r2SCAN meta-GGA gives Sc2NiRu5B2 [P4/mbm] an energy of formation of -0.46 eV per atom.
r2SCAN meta-GGA gives TaNb2V [P4/mmm] a states at the Fermi level of 1.30 per eV per atom.
r2SCAN meta-GGA predicts that CaNiGe [P21/c] has an interband ε2 (0.5 eV) of 29, an interband ε2 (0.75 eV) of 38, an interband ε2 (1 eV) of 40, an interband ε2 (1.25 eV) of 29, an interband ε2 (1.5 eV) of 21 and an interband ε2 (2 eV) of 16.
r2SCAN+rVV10 gives KSrBeCl5 [C2/c] a nearest neighbours (Be–Cl) of 2.04 Å, a nearest neighbours (Sr–Cl) of 2.75 Å and a nearest neighbours (K–Cl) of 2.95 Å.
r2SCAN meta-GGA predicts that CePtH [Cmcm] has a sizes of spin moments (with spin-orbit coupling, Ce) of 0.72 μB and a net spin moment (with spin-orbit coupling) of 0.82 μB per formula unit.
r2SCAN+U+rVV10 gives Mn(NH2SO3)2·4H2O [P21/c] an electrons per atom (filled shells, N 2p) of 4.2, a band centre from the valence band top (filled shells, N 2p) of -5.57 eV, an electrons per atom (filled shells, H 1s) of 0.4, a band centre from the valence band top (filled shells, H 1s) of -8.10 eV, an electrons per atom (filled shells, Mn 3d) of 5.2 and a band centre from the valence band top (filled shells, Mn 3d) of -1.95 eV.
r2SCAN meta-GGA predicts that Ta2V3Ge [R-3m] has an interband ε2 (3 eV) of 17 and an interband ε2 (5 eV) of 13.
r2SCAN+rVV10 gives C3H6N2O [I41/a] a distance to the next valence band of 0.04 eV.
r2SCAN meta-GGA predicts that Cr2NiRh6 [C2/m] has a site moments (Cr) of 2.69 μB and a site moments (Ni) of -0.81 μB.
r2SCAN+U predicts that Co2Mn3Ti(PO4)6 [P1] has a gap slope with pressure of 2.4 meV/GPa, a theoretical gap slope with log volume of -0.32 eV, a theoretical least direct gap slope with log volume of 0.17 eV, a log moment slope with log volume of 0.20 and a hydrostatic bulk modulus of 137 GPa.
r2SCAN meta-GGA predicts that La3NiPt2ZnSn2 [Amm2] has an electrons per atom (filled shells, Sn 5p) of 2.9 and a band centre from the Fermi level (filled shells, Sn 5p) of -2.67 eV.
r2SCAN meta-GGA gives CaLa3Ir [C2] a states at Fermi level with spin-orbit coupling of 0.95 per eV per atom and a cohesive energy with spin-orbit coupling of 4.40 eV/atom.